Calculated properties

4H-SiC, Ir_{i}, 4H polytype, charge state +2, S = 1/2, approximately Cs symmetry by PBEsol on HSE06 geometries (remark: this charge is never the stable one; sensitive to the k-mesh) → total net spin on carbon atoms 0.31 electrons, total net spin on iridium atoms 0.37 electrons, total net spin on silicon atoms 0.33 electrons